Simulation summary

DFT-r2SCAN run on bismuth cadmium oxide (Bi2CdO6) (P-31m) finished: magnetic moment per atom = 0.00 μB per atom
DFT-r2SCAN run on Ti-Ta-Pt compound TiTaPt2 (P4/mmm), NM calculation finished: theoretical band-gap energy = 0.00 eV
DFT-r2SCAN run on magnesium ruthenium germanide (Mg4Ru7Ge6) (Im-3m) finished: V/N = 15.6 Å3/atom
DFT-r2SCAN run on Sc6HfB8N2Cl (R3m) finished: rigidity modulus = 158 GPa, E = 363 GPa
DFT-r2SCAN run on BrC2Sc3 (P-3m1) finished: magnetic moment per atom = 0.00 μB per atom
DFT-r2SCAN run on CaCoSi2 (Cmcm) finished: rigidity modulus = 76 GPa, E = 182 GPa
DFT-r2SCAN run on Ge3Hf5Si(11-22) slab (P6_3/mcm) finished: surface energy σ = 1.76 J m-2
the study of doping limits (r2SCAN+rVV10, against HSE06's band edges) run on As4Se8Si (F-43m) finished: depth of the n-type pinning level below the bottom of the conduction band = 0.36 eV, p-type doping limit above the VBM = -0.07 eV, lesser of the p-type doping limit above EV and the n-type doping limit below EC = -0.07 eV